Calculated properties

ZrHfSeSTe₂ (Pm, #6), 2 + 2 superlattice
functional: PBE+D3(BJ)
density: 6.810 g/cm³
mean distance to the nearest neighbour: 2.689 Å
lattice constant a: 6.527 Å
lattice constant b: 3.771 Å
lattice constant c: 25.20 Å
β of the conventional cell: 90.03 °

Pd₂GeSi (Pmn2₁, #31)
functional: PBE
volume: 15.8 Å³ per atom

Cd2Pb2SSeTe2 (P1), 2 + 2 superlattice
functional: PBE
mean distance from Cd to its 6 nearest neighbours: 3.088 Å

NiPtFePd (Pmmm, #47)
functional: revPBE
density of states within about 0.4 eV of the Fermi level: 0.903 states/eV per atom
spin polarisation near the Fermi level: -53.71 %
largest spin moment on one atom: 3.224 μB

PtNiPd₂Ge₄ (Pm, #6), 2 + 2 superlattice
functional: PBE
computed band gap: 0.00 eV

Nb₂Ta₂C₂TeS (Pmn2₁, #31), 2 + 2 superlattice
functional: PBE
formation energy: -0.27 eV per atom

MoS₂, free-standing 2D crystal, two layers, turned 180°, S over a hollow
functional: optB88-vdW
ionization potential: 5.68 eV

RhCo (P4/nmm, #129), 4 + 4 superlattice
functional: PBE
volume: 12.6 Å³ per atom

PbZrBa₂O₆ (P4/mmm, #123), 1 + 1 superlattice
functional: PBE
density: 7.082 g/cm³
mean distance to the nearest neighbour: 2.298 Å
lattice constant a: 4.287 Å
lattice constant c: 8.536 Å
mean distance from Zr to its 6 nearest neighbours: 2.122 Å
mean distance from Pb to its 6 nearest neighbours: 2.159 Å

Ni₄PtPdCo₂ (P2/m, #10), 2 + 2 superlattice
functional: PET-OMat-S (machine-learned potential)
volume: 12.1 Å³ per atom

PbSrPI, free-standing 2D crystal, two layers, turned 180°, Pb over Sr
functional: rev-vdW-DF2
lattice constant a: 4.300 Å
mean distance to the nearest neighbour: 2.998 Å
height between the outermost atoms: 13.69 Å
spacing of the two layers' centres: 8.429 Å

RuCo4 (C2/m)
functional: optB86b-vdW
density of states within about 0.4 eV of the Fermi level: 1.522 states/eV per atom
spin polarisation near the Fermi level: -18.29 %
largest spin moment on one atom: 1.332 μB

BiSbS₃, free-standing 2D crystal, two layers, turned 180°, S over Bi
functional: PBE+D3(BJ)
binding energy of the two layers: 0.336 J/m²

Sc2SeTe2, sheet
functional: r2SCAN+rVV10
remark: doubtful
ionization potential: 5.65 eV

In₂GaScO₆ (P6̄m2, #187), 1 + 1 superlattice
functional: SevenNet-l3i5+D3(BJ) (machine-learned potential)
bulk modulus: 158 GPa

NbNaO₃ (Amm2, #38)
functional: PW91
remark: doubtful: it includes the strain energy of another functional's geometry
formation energy: -2.53 eV per atom
measured: NbNaO3 (Pbcm): formation enthalpy = -2.7277 eV/atom (298 K)